Pb5Se4Te (space group C2/m)
functional: GGA-PBEsol
energy of formation: -0.49 eV per atom

CaGaGeH (space group P3m1, #156)
functional: PBE+D3
remark: doubtful: it includes the strain energy of another functional's geometry
energy of formation: -0.49 eV per atom